First-principles data

## CaCdO2 [P4/mmm]
r²SCAN results
density of states at the Fermi level: 0.076 states/eV per atom

## InBi (indium bismuthide) [Pmmn, No. 59], -2% isotropic strain within the (001) plane
GGA-PBEsol results
density of states at the Fermi level: 0.440 states/eV per atom
direction-averaged in-plane stress σip (positive for tension): -1.691 GPa

## Sn₂GeC [P3m1, No. 156]
GGA-PBE results
remark: doubtful
density of states at the Fermi level: 0.184 states/eV per atom
mean magnitude of the group velocity on the Fermi surface: 3.742 10⁵ m/s

## Ir-Rh compound IrRh₃ [P-6m2, No. 187]
RPBE results
density of states at the Fermi level: 1.295 states/eV per atom

## TaZn2 [Fd-3m], +0.5% uniaxial strain along [111]
GGA-PBE results
density of states at the Fermi level: 0.391 states/eV per atom
strain energy: 0.204 meV atom⁻¹
tension-positive uniaxial stress: 1.153 GPa

## Nb2S5 [C2/m]
LDA results
density of states at the Fermi level: 0.033 states/eV per atom

## FeMoPBi [P3m1, No. 156]
SCAN results
density of states at the Fermi level: 0.671 states/eV per atom
mean magnitude of the group velocity on the Fermi surface: 3.051 10⁵ m/s
spin polarisation near the Fermi level: -53.85 %
largest local magnetic moment (spin contribution): 1.877 μB

## praseodymium nickel titanium oxide (Pr₂NiTiO₆) [Fm-3m, No. 225], under an applied pressure of 12 GPa
RPBE+U results
density of states at the Fermi level: 1.886 states/eV per atom
spin polarisation near the Fermi level: 100 %
largest local magnetic moment (spin contribution): 2.069 μB

## CoB [Cmcm], +2.4% uniaxial strain along [100]
GGA-PBE results
density of states at the Fermi level: 0.369 states/eV per atom
mean magnitude of the group velocity on the Fermi surface: 3.053 10⁵ m/s
strain energy: 3.661 meV atom⁻¹
tension-positive uniaxial stress: 6.270 GPa

## palladium cadmium phosphide (Pd₃Cd₃P₂) [Pm, No. 6]
GGA-PBEsol results
density of states at the Fermi level: 0.456 states/eV per atom

## lanthanum yttrium platinum germanide (LaYPt₄Ge₄) [P4mm, No. 99], fixed LaYPt₄Si₄ cell
GGA-PBE results
density of states at the Fermi level: 0.547 states/eV per atom

## TiSi₂ (titanium disilicide) [Immm, No. 71]
RPBE results
density of states at the Fermi level: 0.472 states/eV per atom
mean magnitude of the group velocity on the Fermi surface: 6.040 10⁵ m/s